First-principles data

| Formula | Space group | Case | Method | Remark | Strain perpendicular to the (0001) plane [%] |
|---|---|---|---|---|---|
| TiMo3S6Te2 | P3m1 | -1.6% biaxial strain in the (0001) plane | r²SCAN+D3(BJ) | - | 0.696 |
| cesium vanadium trichloride | P6_3/mmc | (0001) in-plane biaxial strain of +0.5% | r2SCAN | doubtful: the run may have ended in a false, metastable or unconverged electronic or spin state | -0.155 |
| RaPtCl6 | R-3m | +1.5% biaxial strain in the (0001) plane | HSE06 | - | -0.694 |
| Sn3HfS3Se5 | P3m1 | (0001) in-plane biaxial strain of +2% | r²SCAN+rVV10 | - | -1.581 |
| CoNi5 | P-62m | +2% biaxial strain in the (0001) plane | PBEsol | - | -1.367 |
| PdPt2Si4 | R-3m | (0001) in-plane biaxial strain of -2.4% | r2SCAN | - | 1.635 |
| Ca2Au2AsSb | P3m1 | +2% biaxial strain in the (0001) plane | r2SCAN | - | -1.586 |
| Sn3Ge2Si | P3m1 | (0001) in-plane biaxial strain of +0.75% | r2SCAN | - | -0.388 |
| SnPt2S4Se2 | P3m1 | (0001) in-plane biaxial strain of +1.5% | HSE06+D3 | - | -2.491 |
| dinickel germanide | P-62m | (0001) in-plane biaxial strain of +1% | r2SCAN | - | -1.557 |
| MnFe3Si4 | R3 | +1.6% biaxial strain in the (0001) plane | PBEsol | - | -0.865 |
| 1T-PtSe2 | P-3m1 | +2.25% biaxial strain in the (0001) plane | r²SCAN+D3(BJ) | - | -4.780 |
| Hf2V3Rh | R-3m | -1% biaxial strain in the (0001) plane | r2SCAN | - | 1.004 |
| Na2Hg2CaBi2 | R-3m | (0001) in-plane biaxial strain of -1% | r2SCAN | - | 0.913 |
| YZnAl | P63/mmc | -2.4% biaxial strain in the (0001) plane | r2SCAN | - | 2.469 |
| Pd2In3 | P-3m1 | (0001) in-plane biaxial strain of -1.2% | r2SCAN | - | 0.818 |
| Ba3FeTa2O9 | P-3m1 | (0001) in-plane biaxial strain of -3% | r2SCAN | - | 1.998 |
| Ta2GaC MAX phase | P63/mmc | -2% biaxial strain in the (0001) plane | r2SCAN | - | 1.835 |
| Co3Pt2 | P-3m1 | (0001) in-plane biaxial strain of -1.5% | PBEsol | - | 1.079 |
| Mg4S2SeTe | P3m1 | (0001) in-plane biaxial strain of -2% | PBEsol | - | 2.087 |
| SnPtS4 | P3m1 | -3% biaxial strain in the (0001) plane | rev-vdW-DF2 | - | 3.401 |
| Ta2VWN4 | P3m1 | (0001) in-plane biaxial strain of -1.2% | r2SCAN | - | 0.536 |
| Ca3Ga3Si2SbO14 | P321 | (0001) in-plane biaxial strain of +1.5% | HSE06 | - | -1.067 |
| SnBiSe3 | R-3 | (0001) in-plane biaxial strain of -0.8% | HSE06+D3 | - | 0.789 |